We ran DFT (r2SCAN) on GaAl2As2P (space group P3m1, no. 156) and found that its average volume per atom is 22.0 A^3/atom.